| Formula | System | Method | Remark | Quadrupole coupling C_Q of ¹¹⁵In [MHz] |
|---|---|---|---|---|
| amorphous In-Ga-Zn oxide (In:Ga:Zn = 5:1:6) | In atom (bonded to 6 O; to 5 O without the defect; 3.51 Å from the defect) at interstitial H (charge -1; as H on metal; nearest metals In at 1.9 Å, In at 2.0 Å, In at 2.2 Å, Zn at 2.9 Å and In at 3.5 Å) | HSE06 on r2SCAN geometries | such values missed their lab check, which had only other elements; a learned potential made the glass; usually not the lowest form at this charge; includes a lasting rearrangement of the glass; the sign means little, as η is near 1 | 121 |